crystal; theory; hole mass (harmonic mean over directions) [m_e]
rock-salt BaS; optB88-vdW; 0.559